Computed values

formula, space group, functional, volume [Å³ per atom]
NaCuIn₂S₄, I4̄2m, r2SCAN+rVV10, 23.3